First-principles data

We ran HISS+SOC on ScHfIrPd (space group F4̄3m) and found that its density of states within about 0.2 eV of the Fermi energy is 0.355 states/eV per atom and its ⟨vF⟩ is 6.393 10⁵ m/s. When molybdenum (space group Pm3̄n) is calculated with HSE06 hybrid DFT, the density of states within about 0.2 eV of the Fermi energy is 0.391 states/eV per atom. When the (100) surface of La₅NS₄ (space group I4/mmm) (film thickness 8.1 Å) is calculated with r2SCAN meta-GGA (remark: doubtful), the density of states within about 0.2 eV of the Fermi energy is 0.478 states/eV per atom. When the (112̄0) surface of Sc₄Ir₂Si (space group R3̄m) (film thickness 11.3 Å) is calculated with vdW-DF-cx, the density of states within about 0.2 eV of the Fermi energy is 0.649 states/eV per atom. When BaCaSb (space group P4/nmm) is calculated with vdW-DF3-opt1, the density of states within about 0.2 eV of the Fermi energy is 1.590 states/eV per atom. We ran MS1 on the (100) surface of TiNiGeSi (space group Pmn2₁) (film thickness 7.7 Å) and found that its density of states within about 0.2 eV of the Fermi energy is 0.453 states/eV per atom. When Al₂C (space group P6₃/mmc) is calculated with OFR2, the density of states within about 0.2 eV of the Fermi energy is 0.051 states/eV per atom. We ran HSE06 hybrid DFT on the (001) surface of Pt₄Sn (space group Imma) (film thickness 22.0 Å) and found that its density of states within about 0.2 eV of the Fermi energy is 0.548 states/eV per atom. When Co₂Ag₂Cu₃ (space group C2/m) is calculated with r2SCAN-L, the density of states within about 0.2 eV of the Fermi energy is 0.663 states/eV per atom, the electron spin polarization in an energy window around EF is -56.57 % and the highest spin moment of any atom is 1.695 μ_B. We ran HSE06 hybrid DFT on the (110) surface of La₅YAg₄ (space group P4/mmm) (film thickness 10.6 Å) and found that its density of states within about 0.2 eV of the Fermi energy is 0.908 states/eV per atom. We ran HSE06+D3(BJ) on a freestanding sheet of NbTi₂Mo₂S₁₀ (space group Cm) (2 monolayers) and found that its density of states within about 0.2 eV of the Fermi energy is 0.319 states/eV per atom. We ran r2SCAN+rVV10 on the (101̄0) surface of Mg₃ZnAl₃Ge₂ (space group P6̄2m) (film thickness 11.7 Å) (remark: doubtful) and found that its density of states within about 0.2 eV of the Fermi energy is 0.253 states/eV per atom. When hexagonal trinickel nitride is calculated with r2SCAN+rVV10, the density of states within about 0.2 eV of the Fermi energy is 0.570 states/eV per atom. We ran r2SCAN+SOC on the (110) surface of V₅WRu₄ (space group P4/mmm) (film thickness 8.5 Å) and found that its density of states within about 0.2 eV of the Fermi energy is 0.928 states/eV per atom. We ran vdW-DF3-opt1 on the (10-10) surface of HfIrIn (space group P-62m) (8.8 Å film) and found that its density of states within about 0.2 eV of the Fermi energy is 0.641 states/eV per atom. We ran HSEsol on the (101̄0) surface of Fe₃Al₂Ge (space group P6₃/mmc) (film thickness 12.6 Å) and found that its density of states within about 0.2 eV of the Fermi energy is 0.327 states/eV per atom, its electron spin polarization in an energy window around EF is -20.65 % and its highest spin moment of any atom is 2.837 μ_B. We ran HSEsol on MgYAl (space group P6₃/mmc) and found that its density of states within about 0.2 eV of the Fermi energy is 0.254 states/eV per atom. When the (010) surface of V₄Cr₃ (space group Cm) (film thickness 7.2 Å) is calculated with DFT (PBEsol), the density of states within about 0.2 eV of the Fermi energy is 1.254 states/eV per atom. We ran optPBE-vdW on the (11-20) surface of LaAuCu2 (space group R3m) (4.3 Å film) and found that its density of states within about 0.2 eV of the Fermi energy is 0.582 states/eV per atom. When the (010) surface of Hf₂CoAu (space group P2₁/m) (film thickness 6.2 Å) is calculated with rMS-RPBEl, the density of states within about 0.2 eV of the Fermi energy is 0.972 states/eV per atom. When the (101̄0) surface of Sr₂PtIn₆ (space group P3̄m1) (film thickness 22.8 Å) is calculated with HSEsol, the density of states within about 0.2 eV of the Fermi energy is 0.448 states/eV per atom. We ran r2SCAN+SOC on the (001) surface of Ag₈Zn₂Ga (space group C2/m) (film thickness 12.2 Å) and found that its density of states within about 0.2 eV of the Fermi energy is 0.343 states/eV per atom. We ran HSE06 hybrid DFT on a slab model of the (101̄0) surface of Ca₃IrAl₃Si₂ (~12 Å thick, indexed on the ordered crystal's axes) and found that its density of states within about 0.2 eV of the Fermi energy is 0.468 states/eV per atom. When the (001) surface of elemental rubidium (space group I4/mmm) (film thickness 10.7 Å) is calculated with MS1 (remark: doubtful), the density of states within about 0.2 eV of the Fermi energy is 1.137 states/eV per atom.